Simulation summary

r2SCAN predicts that L12 ScIr3 in No. 221 (remark: not checked against measurements) has a product ρλ of resistivity and mean free path (constant mean free path) of 6.28 ×10⁻¹⁶ Ω m².

CCSD(T)//ωB97X-D3(BJ) gives electron-impact production of S⁺ from gaseous SeS with neutral Se and 2 free electrons in the final state (remark: not checked against measurements) a thermochemical threshold energy at 0 K of 13.92 eV.

PBEsol on r2SCAN geometries predicts that W on Sc's site at the superlattice intrinsic stacking fault on (111) in Al3Sc in Pm-3m (with a shift of 1/3[-1-12]) (remark: not checked against measurements; the reference site may not be converged) has a segregation energy (on the site nearest the fault plane, negative if bound) of -0.161 eV and a segregation energy (on the lowest site near the fault, negative if bound) of -0.179 eV.

r2SCAN+rVV10 predicts that a short-circuited Zr(0001)/wurtzite Al0.67Sc0.33N(0001)/Zr(0001) capacitor (8 cation planes thick, ordered alloy with zigzag chains of the rarer cation, hcp Zr strained to fit the film, single domain, at the interface that the polarization points away from) (remark: not checked against measurements; an interface reacted) has a distance from the film's outermost cations to the electrode's first plane of 2.29 Å, a buckling of the electrode's first plane of 0.10 Å, a Bader charge of the nearer half of the electrode of 12.93 e/nm², a mean Bader charge of the film's outermost N of -2.13 e and a greatest height of the film's N beyond its outermost cations of 3.65 Å.

HSE06 predicts that an O vacancy in the interfacial region of orthorhombic Hf0.5Zr0.5O2(100) on amorphous SiO2 (5.9 Å into orthorhombic Hf0.5Zr0.5O2 from interface 1, site bonded to 1 Hf + 2 Zr) (remark: one site in one model) has a net spin moment (charge state -1) of 1 μB, a shortest distance across the vacancy, Hf-Zr (charge state -1) of 3.40 Å and a largest Hirshfeld spin of one atom, on Zr (charge state -1) of 0.39 μB.

HSE06 predicts that a carbon–vacancy defect pair (CSi–VN) in β-Si3N4 (charge -2, spin 1/2, on the N site with 3 Si at a mean 1.74 Å, about C1 symmetry, nucleus: N with 1 C at 1.45 Å and 2 Si at 1.72 to 1.75 Å, 1.45 Å from the atom with the most spin) has an isotropic ¹⁴N hyperfine coupling a of 0.68 MHz, an axial ¹⁴N hyperfine coupling b (A∥ = a + 2b) of 1.44 MHz, a quadrupole coupling eQVzz/h of ¹⁴N of -3.45 MHz, a field-gradient asymmetry η of 0.68, a net spin on the atom (in its Voronoi cell) of 0.035 electrons and a net p spin on the atom (in its PAW sphere) of 0.003 electrons.

DD-PBE0 on HSE06 geometries gives Al on Si's site next to interstitial Co in diamond cubic Si in Fd-3m (charge 0, spin 1, about C3v symmetry, nucleus: Si with 4 Si at 2.36 to 2.39 Å and 1 Co at 2.77 Å, 2.77 Å from the atom with the most spin, mean of 3 alike) (remark: the isotropic part lacks core polarization) an isotropic ²⁹Si hyperfine coupling a of -10.7 MHz and an axial ²⁹Si hyperfine coupling b (A∥ = a + 2b) of -1.07 MHz.

scalar-relativistic LDA predicts that an isolated pair of neutral Ni atoms (lowest electronic state found, relative to the separate atoms) (remark: not checked against measurements) has an interaction energy (1.2 Å apart) of 23.01 eV, an interaction energy (1.3 Å apart) of 12.14 eV, an interaction energy (1.4 Å apart) of 5.469 eV, an interaction energy (1.5 Å apart) of 1.391 eV, an interaction energy (1.6 Å apart) of -1.046 eV and an interaction energy (1.8 Å apart) of -3.241 eV.

r2SCAN+rVV10 predicts that one Mn atom on free-standing monolayer GaS with one S vacancy in the upper face (at its deepest site) has a height above the sheet's mid-plane of 0.30 Å, a Bader charge of Mn of 0.29 e, a Hirshfeld moment of Mn of 2.92 μB, a net spin moment of 3 μB and a shortest Mn-Ga distance of 2.34 Å.

HSE06-D3(BJ)//r2SCAN+rVV10 with a ωB97M-V cluster correction gives the etch step (*O)3SiH + H2O(g) → (*O)3Si(OH) + H2(g) (H2O replacing H) on α-cristobalite SiO2(101) with 4.9 Si-H per nm² (1.63 nm² cell) (remark: not checked against measurements) an adsorption energy before reaction (negative if bound) of -0.19 eV, a reaction energy (from the separated reactants to the separated products) of -1.01 eV, a reaction energy (from the separated reactants to the adsorbed products, before desorption) of -1.08 eV and a desorption energy of the gaseous product of 0.07 eV.

PBEsol gives Al0.75Sc0.25N:La (8.33 cat%), layered hexagonal structure with the layers fixed flat (epitaxially strained to the (0001) plane of the wurtzite phase at +2% biaxial strain, single Al32Sc12La4N48 SQS) (remark: not checked against measurements) a lattice constant a of 3.363 Å and a lattice constant c of 4.542 Å.

r2SCAN+rVV10//rev-vdW-DF2 gives the reaction H2O* + I* → HI* + OH* on Al/Co-terminated CoAl(110) (remark: the same calculation in rev-vdW-DF2 missed its lab check; the slab's lower magnetic state isn't used) an activation barrier from the separately adsorbed reactants of 1.40 eV.

HSE06 on r2SCAN+rVV10 geometries predicts that antipolar orthorhombic (Pbca) ZrO2 with Ca on 3.12% of the cation sites and compensating vacancies on 1.56% of the O sites (stress-free, one quasi-random Zr31CaO63 cell) (remark: not checked against measurements) has an energy relative to the polar Pca21 phase of -6.3 meV per formula unit.

PBE0-D3(BJ)//ωB97X-D3(BJ) gives the gas-phase dissociation ZrCl3(OtBu) → ZrCl3 + OtBu (remark: not checked against measurements) a bond dissociation energy at 0 K of 5.02 eV.

r2SCAN+rVV10//rev-vdW-DF2 predicts that chain-C6 adsorbed on Ni-terminated δ-Ni2Si(100) (axes b < a < c) (chain-C6: a chain of bare carbon atoms) (remark: the same calculation in rev-vdW-DF2 missed its lab check) has a formation energy (against CH4(g) and H2(g)) of 12.41 eV.

PBEsol gives the Si adatom on the terminating Si layer of B20-structured RhSi(110) (non-reconstructed surface, lowest-γ termination) (remark: the same calculation in r2SCAN missed its lab check on pure metals' adatoms) a migration barrier (along [001]) of 0.70 eV, an activation energy of diffusion, formation plus migration (along [001], stoichiometric crystal at 300 °C) of 1.49 eV, a migration barrier (across [001]) of 0.89 eV and an activation energy of diffusion, formation plus migration (across [001], stoichiometric crystal at 300 °C) of 1.69 eV.